First-principles data

r²SCAN+rVV10 run on p(2×2) asymmetric-dimer reconstruction of clean Ge(100), surface Ge atom (bonded to 3 Ge, and to N of the adsorbate; 0.5 Å below the adsorbate-free surface's top heavy atom; one of 3 alike) beside the adsorbed product of the step Sn(NMe2)4 → Sn(NMe2)3* + NMe2*, at a coverage of 0.78/nm² (remark: the product may have lower forms) finished: lower end of the Ge–Ge bond-length range = 2.46 angstrom, longest Ge-Ge bond distance = 2.52 angstrom, Ge–N(ads) bond length = 2.04 angstrom